Calculated properties

RuZn₇ [#225], +2% uniaxial strain along [001] | PBEsol | DOS within ~0.2 eV of E_F: 0.481 states/eV per atom | stress along the uniaxial loading direction (positive for tension): 2.208 GPa
Mg₂RuIn [#194] | HSE06 | DOS within ~0.2 eV of E_F: 0.369 states/eV per atom